Calculated properties

Compound	Symmetry	Case	Functional	Remark	log₁₀ solubility of O (O/host atomic ratio) at 100 °C	log₁₀ solubility of O (O/host atomic ratio) at 400 °C	log₁₀ solubility of O (O/host atomic ratio) at 800 °C
ZrN	Fm-3m	interstitial O, under 1 bar each of H2O and H2, if no compound forms	RPBE on rescaled r²SCAN geometries	not checked against measurements	-30.4	-18.0	-12.1